Computed values

According to r²SCAN, V2MoRu in P4/mmm has a mean atoms-in-molecules (AIM) charge on V of 0.91 e, a mean atoms-in-molecules (AIM) charge on Mo of -0.45 e and a mean atoms-in-molecules (AIM) charge on Ru of -1.36 e.

At the r²SCAN level, LaAgIn in P-62m shows a mean atoms-in-molecules (AIM) charge on La of 1.40 e, a mean atoms-in-molecules (AIM) charge on Ag of -1.01 e and a mean atoms-in-molecules (AIM) charge on In of -0.39 e.

According to r²SCAN+rVV10, Rb2TcBr4Cl2 in I4/mmm has a mean atoms-in-molecules (AIM) charge on Rb of 0.87 e, a mean atoms-in-molecules (AIM) charge on Tc of 1.53 e, a mean atoms-in-molecules (AIM) charge on Br of -0.52 e and a mean atoms-in-molecules (AIM) charge on Cl of -0.59 e.

According to r²SCAN+rVV10, Br6InRb2Tl3 in C2/m has a mean atoms-in-molecules (AIM) charge on Rb of 0.83 e, a mean atoms-in-molecules (AIM) charge on Tl of 0.67 e, a mean atoms-in-molecules (AIM) charge on In of 0.72 e and a mean atoms-in-molecules (AIM) charge on Br of -0.73 e.

According to r²SCAN, Ge8Ni7 in P2/m has a mean atoms-in-molecules (AIM) charge on Ni of -0.19 e and a mean atoms-in-molecules (AIM) charge on Ge of 0.17 e.

According to r²SCAN+rVV10, Br18KNb6Y in R3 has a mean atoms-in-molecules (AIM) charge on K of 0.88 e, a mean atoms-in-molecules (AIM) charge on Y of 2.09 e, a mean atoms-in-molecules (AIM) charge on Nb of 1.23 e and a mean atoms-in-molecules (AIM) charge on Br of -0.58 e.

According to r²SCAN+U+rVV10, Cl8Co2RbSb in R-3 has a mean atoms-in-molecules (AIM) charge on Rb of 0.90 e, a mean atoms-in-molecules (AIM) charge on Co of 1.22 e, a mean atoms-in-molecules (AIM) charge on Sb of 1.72 e and a mean atoms-in-molecules (AIM) charge on Cl of -0.63 e.

According to r²SCAN, Al2La3Sn4 in C2/m has a mean atoms-in-molecules (AIM) charge on La of 1.35 e, a mean atoms-in-molecules (AIM) charge on Al of 0.45 e and a mean atoms-in-molecules (AIM) charge on Sn of -1.24 e.